Calculated properties

optB88-vdW//r2SCAN+rVV10 predicts that the reaction O-H* + Ru(tmm)(CO)3 → O-Ru(CO)3(tmm·H)* (Ru(tmm)(CO)3 = tricarbonyl(trimethylenemethane)ruthenium) at a full inhibitor layer of trimethoxy(propyl)silane (bound by Si(nPr)(OMe)3 + H* → SiC5H13O2* + CH4O; 2.0 per nm²), less one molecule per cell, on amorphous WO3 with 4.1 × 10¹⁴ OH/cm² (model of W native oxide) (A = 1.46 nm² per cell) (remark: not checked against measurements; an unconfirmed saddle; one patch of a glass that a learned potential made) has a TS energy relative to separated reactants of -0.09 eV, an E_TS − E_IS, with the adsorbed state as initial state (IS) of 0.97 eV and a ΔE_TS = E_TS(with inhibitor) − E_TS(without inhibitor), best site on each surface of -0.21 eV. B3LYP-D4/C-PCM gives Si–O bond cleavage in Si(OSiH3)F2-OSiH3 (a cluster model of SiO2) by NH3 in aqueous solution (microsolvated by 3 extra waters, 1 mol/L etchant, associative route) (remark: this method missed its lab check) a Gibbs free energy at 25 °C of the upper point relative to the lower point (points taken from the ωB97M-V barrier) of 66.6 kJ/mol.